Simulation summary

amorphous hydrogenated carbon (a-C:H) containing 36 at.% hydrogen (C96H54 model), reaction C-C + HBr → C-Br + H-C of one molecule with one C-C bond, at one 1.58 Å bond picked for a low transition state, with the attacked C bonded to 1 H and 2 C, and the leaving C to 4 C at angles of 91°, 113° and 133° to the bond / r2SCAN+rVV10 (remark: barely checked against measurements; the glass is a bond-switching model; probably about 0.2 eV too low, to judge by coupled cluster on molecules; the highest of 2 saddles) / ΔE‡ (relative to the separated gas molecule and glass) 0.23 eV / reaction barrier measured from the molecule's most stable state beside the bond 0.75 eV
amorphous-phase Hf2Si2O5N2, reaction Si-O + H2 → Si-H + H-O of one molecule with one Si-O bond, at one representative 1.66 Å bond, attacked Si coordinated to 2 O and 2 N, leaving O coordinated to 1 Si and 2 Hf at 92° and 97° to that bond / PBE0-D3(BJ) on r2SCAN+rVV10 geometries (remark: a learned potential made the glass; the highest of 2 saddles) / computed Γ-point band gap of the cell at the transition state 4.88 eV
bilayer of GaSe-type Ga2SSe (Se-Ga-Ga-S from the bottom) on ZrS2 with its upper layer shifted 1/6 of the cell's long diagonal from AbC CbbC stacking, labels start at the bottom plane, anions in upper case, common lattice imposed by strain, AbC AccA falls at 1/3 / r2SCAN+rVV10 (remark: not checked against measurements) / energy relative to AbC AccA stacking 42.65 meV per unit cell / spacing of the atomic planes bounding the van der Waals gap 3.466 Å / Δφ (electrostatic potential in vacuum, above minus below) -88.0 mV
amorphous In-Ga-Zn oxide (In:Ga:Zn = 1:4:1), O atom (bonded to 1 In and 2 Ga; 3.04 Å from the defect) at interstitial H (charge -1; as a hydroxyl; nearest metals Ga at 2.5 Å, In at 2.7 Å, In at 2.8 Å, In at 3.2 Å and Ga at 3.2 Å) / r2SCAN meta-GGA (remark: such values missed their lab check; a learned potential made the glass; metals trap two of the electrons, and in HSE06 such forms are almost never as stable as charge +1) / ¹⁷O quadrupolar coupling constant C_Q 5.81 MHz / asymmetry parameter of the nuclear quadrupole interaction 0.33
HCOOH(a) → COOH(a) + H(a) on Ru(10-15) precovered with 1.2 2,3-dimethylbutadiene/nm², 1.69 nm² cell, dmbd: 2,3-dimethylbutadiene / rev-vdW-DF2 (remark: this method missed its lab check on clean surfaces' barriers; any barrier to entering the layer is left out) / Ea,app (from the gas-phase reactant) -0.85 eV
amorphous In-Ga-Zn oxide (In:Ga:Zn = 3:2:1), O atom (bonded to 3 In and 1 Zn at 2.09 to 2.32 Å), defect-free, quenched sample 4 / HSE06 on r2SCAN geometries (remark: such values missed their lab check; a learned potential made the glass; the sign means little, as η is near 1) / ¹⁷O quadrupolar coupling constant C_Q 3.34 MHz
Ir(111) with a (2×2) O adlayer at quarter-monolayer coverage in fcc hollows, band of the antisymmetric Pt-C stretch of CH bonded to two C and Pt (mixed with the skeletal bend at CH bonded to two C and Pt; one mode per cell) at the reacting site after the step Pt(MeCp)Me3 → C9H15Pt* + H* (Pt(MeCp)Me3 dissociates at a C-H bond of the ring's methyl), simulation cell of 1.0 nm² / r2SCAN+rVV10 (remark: not checked against measurements; the product may have lower forms) / infrared intensity I⊥ (per cell, field perpendicular to the surface plane) 0.0 km/mol
clean rutile SnO2 (110) surface, ordered monolayer of the thiol C11H24S (R-SH → RS* + H*, R = undecyl, H* on a surface anion), packing density 4.66 molecules/nm², 2 per supercell / rev-vdW-DF2 (remark: this kind of calculation missed its lab check; sensitive to the slab's thickness; such changes were mostly too negative; may be far off, as the layer closes the slab's gap) / ΔWF upon coating (vacuum-level offset, band bending not included) -2.57 eV
gaseous GaFI2 / ωB97X-D3(BJ) / μ_tot 1.55 D
silylation Ru(CH2CHCH2)2(cod) + Si2H6 = Ru(CH2CHCH2)(SiH3)(cod) + SiH3CH2CHCH2, gas phase, cod: 1,5-cyclooctadiene / ωB97M-V//ωB97X-D3(BJ) / Eckart tunneling correction factor for the highest transition state at 100 °C 1 / Eckart tunneling correction factor for the highest transition state at 200 °C 1 / Eckart tunneling correction factor for the highest transition state at 300 °C 1 / Eckart tunneling correction factor for the highest transition state at 400 °C 1
extra La atom in porous organosilicate glass (SiCOH) with two methyl groups to three Si, charge q = +1, average of all cells / HSE06 on r2SCAN geometries (remark: not checked against measurements; the glass is a bond-switching model; a lower path may be missing; a saddle is unconfirmed) / ΔE‡ for 10 Å migration from the lowest-energy site 3.16 eV
an extra Pt atom in hydrogenated amorphous silicon carbonitride (SiCN:H) with 39% H, mean over cells' lowest sites / PBEsol on r2SCAN geometries (remark: not checked against measurements; the glass is a bond-switching model) / (2+/0) thermodynamic transition level above the valence band edge 0.42 eV / acceptor ionization energy (0/-) 2.86 eV
the reaction AlCl3* → AlCl2* + Cl* on Al/Rh-terminated RhAl(110) precovered with 15.8 Rh per nm², 1.01 nm² cell / optB88-vdW//rev-vdW-DF2 (remark: the same calculation in rev-vdW-DF2 missed its lab check on clean surfaces' barriers) / Ea,app (from the gas-phase reactant) -2.25 eV
Al4Sb3As in P-43m, Si on Sb's site, an ordered alloy, in the growth that favours it most, with chemical potentials relative to the elements of 0 eV for Si and -0.48 eV for Sb / r2SCAN+rVV10 with HSE06 band edges (remark: not checked against measurements) / defect formation energy at the valence band maximum (q = 0) 1.17 eV / defect formation energy at the valence band maximum (q = -1) 1.26 eV / formation energy with the Fermi level at midgap 0.55 eV
amorphous HfO2 with 6.7 F atoms/nm², surface Hf atom (bonded to 6 O, and to Cl of the adsorbate; 3.9 Å below the adsorbate-free surface's top heavy atom) beside intact adsorbed TiCl4, adsorbate coverage of 0.84 per nm² / PBEsol ΔSCF on r2SCAN+rVV10 geometries (remark: its lab check passed, but had no case like this; one small patch, and a learned potential made the glass; the surface is metastable, as it has a lower form; its calibration, in a metal, may not carry over; a bond of the surface opens; less sure for a transition metal in a compound) / Hf 4f7/2 BE (vs. E_vac of the adsorbate-free surface, one-point calibration to experiment) 22.04 eV
AlN, S at the N position neighboring an Al vacancy defect, charge -1, spin 1/2, about C1 symmetry, nucleus: Al with 4 N at 1.87 to 1.90 Å, 1.87 Å from the atom with the most spin / DD-PBE0 on HSE06 geometries / ²⁷Al quadrupolar coupling constant 3.93 MHz / net spin within the atom's Voronoi cell 0.001 electrons
TiC in Fm-3m, cubic, V_C–I complex / PBEsol on rescaled r2SCAN geometries (remark: not checked against measurements; the small cell strains the interstitial, raising its energy; the small cell strains the trapped impurity, raising its energy) / log10 of the vacancy concentration per host atom required to trap 50% of the I at 100 °C -47.4 / log10 of the vacancy concentration per host atom required to trap 50% of the I at 400 °C -25.8 / log10 of the vacancy concentration per host atom required to trap 50% of the I at 800 °C -15.8
bare (110) surface of rutile TiO2, surface Ti atom (bonded to 5 O, and to Cl of the adsorbate; 1.0 Å below the adsorbate-free surface's top heavy atom) beside reacted SiMe3Cl (split into C3H9Si (on O) and Cl (on Ti)), adsorbate coverage of 0.87 per nm² / HSE06 ΔSCF on r2SCAN+rVV10 geometries (remark: its lab check passed, but had no case like this; its calibration, in a metal, may not carry over; other products may be lower; less sure, as electrons probably drifted into a level that the hole pulls down; less sure for a transition metal in a compound) / Ti 2p3/2 BE (vs. E_vac of the adsorbate-free surface, one-point calibration to experiment) 464.24 eV
α-cristobalite SiO2(101) with 4.9 single silanols per nm², band of the O-H stretch of OH bonded to Si (one mode per cell) at the reacting site after the step O-H* + HfCp2Cl2 → O-Hf(C5H5)2Cl* + HCl, 1.6 nm² cell / r2SCAN+rVV10 (remark: not checked against measurements; the product may have lower forms) / infrared intensity I⊥ (per cell, field perpendicular to the surface plane) 6.9 km/mol
perovskite SrTiO3 with 4 Pb for Sr in 8 formula units, one quasi-random cell, stress-free, space group P42mc, pseudocubic axes a ≤ b ≤ c / DFT (PBEsol) (remark: not checked against measurements; omits the quantum motion that keeps real SrTiO3 non-polar; includes local shifts around the defects) / average Ti polar off-centering along a 0.000 Å / average Ti polar off-centering along b 0.000 Å / average polar displacement of Ti along c 0.213 Å
WCl5/SiH4 thermal ALD of WSi2 (WCl5 dosed first) on Si-terminated t-WSi2(112) (t = tetragonal), doses: 10 Pa for 2 s then 100 Pa for 10 s, with 5 s purges / a mean-field microkinetic model on RPBE//rev-vdW-DF2 (worse than guessing on published processes) (remark: this model missed its lab check; some by-products' volatility is assumed; saturation is unsure, as dense layers rebuild the surface; no growth of WSi2; that may be false, as this functional puts deposition too far uphill) / net Si gain per ALD cycle at a substrate temperature of 100 °C -0.012 atoms/nm² / net W gain per ALD cycle at a substrate temperature of 100 °C 0.00 atoms/nm²
interfacial diffusion of Zr at the Mo(110)/TiN(111) coincidence interface with Ti-terminated TiN, 14:13 lattice match, 0.8° rotation, strains of 0.2% and -2.7% in TiN / DFT (PBEsol) (remark: the same calculation in r2SCAN missed its lab check; an idealized interface) / excess energy of Zr on a substitutional site over the most favorable Zr configuration there 0.00 eV / excess energy of the Zr_Mo–V_Mo defect complex over the most favorable Zr state there 2.41 eV
amorphous InGaZnO_x (In/Ga/Zn molar ratio 1/2/1), Ga atom (neighbours O at 1.93, 1.94, 1.95 and 2.14 Å; H at 1.59 Å; nearest metal Zn at 2.88 Å; 1.59 Å from the defect) at an O vacancy holding one H (charge -1; as H on metal; the missing O was bonded to 1 In, 1 Ga and 1 Zn; nearest metals In at 1.6 Å, Zn at 1.9 Å, Ga at 2.1 Å, Ga at 3.1 Å and Ga at 3.3 Å) / r2SCAN meta-GGA (remark: not checked against measurements; a learned potential made the glass; it may ionize in a larger cell; metals trap two of the electrons, and in HSE06 such forms are almost never as stable as charge +1; includes a lasting rearrangement of the glass; without the cell's charged background, about 0.2 eV higher per unit of positive charge; with the core hole its sign may differ) / initial-state Ga 1s binding energy relative to the average for gallium in the defect-free film 0.46 eV / initial-state Ga 1s core-level binding energy shift relative to the same atom in the defect-free structure 0.19 eV
a-InGaZnO4 (6.9 OH/nm²), band of the Mo-O stretch of O bonded to Mo (one mode per cell) at the reacting site after the step O-MoO2Cl* + H2O → O-MoO2(OH)* + HCl (earlier: MoO2Cl2 binds at O-H and loses Cl as HCl), simulation cell of 1.2 nm² / r2SCAN+rVV10 (remark: one small patch, and a learned potential made the glass; the product may have lower forms) / mean internuclear distance r of the bonds taking part in the stretch 1.705 Å / Cartesian IFC between the bonded atoms in the bond direction 46.2 eV/Å²
Ni(CO)4 adsorbed on Ni-terminated δ-Ni2Si(100) (axes b < a < c) precovered with 22.9 Ni per nm², A = 1.05 nm² / optB88-vdW//rev-vdW-DF2 (remark: the same calculation in rev-vdW-DF2 missed its lab check on clean surfaces; it may split as it lands) / ΔE_ads (negative for stable adsorption) -2.87 eV
interstitial H near the interface of amorphous Al2O3 on amorphous SiO2, 4.3 Å into the amorphous SiO2 from interface 2, bonded to 1 O at charge +1, bonded to 1 Si at charge -1 / r2SCAN meta-GGA (remark: one site in one model; a metastable level in HSE06; its rebonding leaves an atom further out short of a bond; the H stays a proton, with its electrons on the stack's own atoms; the same calculation in HSE06 missed its lab check) / thermodynamic charge-state transition energy (0/-1) measured from the valence band top of amorphous Al2O3 2.61 eV
wurtzite-type GaN with indium substituted on 8.33% of the cation sites, (0001) film biaxially strained by +3%, one Ga44In4N48 SQS, P reversal in 48 f.u., lowest path found, path unconstrained / DFT-LDA (remark: not checked against measurements) / ferroelectric switching barrier 102.6 meV per formula unit
non-crystalline SiOₓ of composition x = 1.75 (Si40O70 cell), reaction Si-Si + NH3 → Si-NH2 + H-Si of one molecule with one Si-Si bond, Si–Si bond of 2.3 Å selected to give a low product energy, with 3 O and 1 Si around the attacked Si and 3 O plus 1 Si on the leaving Si, at angles of 110°, 110° and 111° to the bond / r2SCAN+rVV10 (remark: this method missed its lab check on reaction energies; the glass is a bond-switching model) / Gibbs free energy of reaction at 25 °C with each gas at 1 bar -0.41 eV / Gibbs free energy of reaction at 400 °C with each gas at 1 bar 0.20 eV / Gibbs free energy of reaction at 900 °C with each gas at 1 bar 0.97 eV
protonolysis reaction ReF6 + (CH3)2NNH2 → Re(CH3N(CH3)NH)F5 + HF in the gas phase / ωB97X-D3(BJ) / Δ‡S at 298 K and 1 bar (doublet PES, referenced to separated reactants) -205.4 J/(mol K) / ZPE contribution to ΔH‡ relative to the separated reactants on the doublet surface 4.1 kJ/mol
amorphous-phase TeO2, reaction Te-O + H2O → Te-OH + H-O of one molecule with one Te-O bond, single typical site: bond length 1.86 Å, Te under attack with 4 O neighbors, departing O with 2 Te neighbors and a bond angle of 156° / transition-state theory on r2SCAN+rVV10 (remark: not checked against measurements; a learned potential made the glass; other bonds change too; no tunnelling or back reaction) / log10 of the frequency factor in s⁻¹ at 900 °C, zero-point term included 13.0
otherwise H-covered diamond(110), reaction CH3* → CH2* + H* (decomposition of an adsorbed fragment; the group's H moves to a surface C atom that is bonded to its site) at two bonded surface atoms (C-CH3 and bare C), simulation cell of area 1.07 nm² / transition-state theory on HSE06-D3(BJ)//r2SCAN+rVV10 with a CCSD(T) cluster correction (remark: r2SCAN+rVV10 missed its lab check on barriers) / log_10 of the elementary rate constant k in s⁻¹ for passage over the barrier at T = 700 °C 4.7 / log_10 of the elementary rate constant k in s⁻¹ for passage over the barrier at T = 900 °C 6.2 / log_10 of the elementary rate constant k in s⁻¹ for passage over the barrier at T = 1100 °C 7.2
oxygen vacancy near the interface between amorphous Al2O3 and SnO(001), 2.6 Å from interface 2 in a-Al2O3, coordinated by 3 Al / r2SCAN+rVV10 (remark: one site in one model; a lower structure may be missing; the same calculation in HSE06 missed its lab check) / U_eff = E(q+1) + E(q−1) − 2E(q) at q = +1 -0.59 eV